Formula, Space group, Theory, Result
hexagonal LaCdTl, "P6_3/mmc, #194", DFT-r2SCAN, E_f -0.46 eV per atom
tetragonal Mg2TeSe, "P-4m2, #115", GW (G0W0 from HSE06), calculated band gap E_g 3.83 eV